DFT results

As measured, unstrained PtS (tetragonal, B17, P42/mmc) has an optical gap of 0.8 eV (polycrystal). Within GW (G0W0@r2SCAN), PtS (P4₂/mmc) (under uniaxial strain of +2% in the [100] direction, other dimensions fixed) is found to have a theoretical Eg^dir of 1.403 eV.